Task: estimate the B3LYP-D4/C-PCM with 12 explicit outer waters result for the aqueous species Ge(OH)3⁻ (trig. pyramidal, 2S + 1 = 1).
Answer: mean germanium–oxygen distance for coordinated OH⁻ 1.911 Å, ⟨nHB⟩ donated to outer-shell waters 3 and mean number of HOH···solute hydrogen bonds from the outer waters 5